First-principles data

[r2SCAN+rVV10] K₂LiCrBr₆ in P3̄m1, trigonal: calculated band gap = 2.2 eV
[r²SCAN] CeIrAl in Pnma: calculated band gap = 0.0 eV
[HSEsol] CuZnBS₃ in C222₁, orthorhombic: calculated band gap = 2.9 eV
[HSE06] TlBr in P6̄m2, hexagonal: calculated band gap = 2.6 eV; vs experiment: TlBr (CsCl type, Pm-3m): band gap = 2.7 eV (approximate)
[HSEsol] NaBaScP₂ in I4̄m2, tetragonal: calculated band gap = 1.2 eV
[HSEsol] InOCl in P2₁3, cubic: calculated band gap = 2.9 eV
[HSE06] hexagonal GeO₂: calculated band gap = 5.5 eV; vs experiment: band gap = 6.6 eV (hexagonal, quartz type)
[HSE06] Ca₄AgPSe₂ in Cmmm, orthorhombic: calculated band gap = 1.4 eV
[r²SCAN] Li₄MgOsO₆ in C2, monoclinic: calculated band gap = 0.2 eV
[r²SCAN] Ca₂Y₂SiS₃ in Pmmn, orthorhombic: calculated band gap = 0.0 eV
[HSE06] Cs₂C₁₂(C₂O₄) in P1̄, triclinic: calculated band gap = 0.2 eV
[r²SCAN] Mn₂Co₅As in P4/mmm, tetragonal: calculated band gap = 0.0 eV